rev-vdW-DF2 gives AlMe3 adsorbed on bare IrO2(110) (coverage 0.83 per nm², intact) (remark: the thin slab distorts; at best metastable, as a reacted form is lower in r2SCAN+rVV10) a shortest bond from adsorbate C to surface Ir of 2.42 Å.

rev-vdW-DF2 gives W(CO)6 adsorbed on bare Ir(111) (coverage 0.98 per nm², intact) (remark: at best metastable, as a reacted form is lower in r2SCAN+rVV10) a shortest bond from adsorbate C to surface Ir of 1.96 Å.

rev-vdW-DF2 predicts that CH<sub>3</sub>C adsorbed at the (011) face of IrSi with Si termination (axis convention b < a < c) has a shortest C–Ir bond length between adsorbate and surface of 1.92 Å, a length of the C–C bond in the adsorbed state of 1.47 Å and a length of the longest C-H bond within the adsorbed species of 1.11 Å.

rev-vdW-DF2 predicts that CHCHCH adsorbed on the Al/Ir-terminated IrAl(110) surface has a shortest C–Ir bond length between adsorbate and surface of 2.00 Å, a length of the C–H bond in the adsorbed state of 1.10 Å and a length of the C–C bond in the adsorbed state of 1.40 Å.